Calculated properties

At the r²SCAN+rVV10 level, the reaction HfCl4 → HfCl3* + Cl* on amorphous HfO<sub>2</sub> bearing 6.7 fluorine atoms per square nanometer (slab cell with a surface area of 1.19 nm²) (remark: this method missed its lab check on barriers; a lower path may exist; an unconfirmed saddle; one patch of a glass that a learned potential made; the saddle may be that of another motion; the slab has a lower form) shows a transition-state energy referenced to the reactants at infinite separation of -1.43 eV.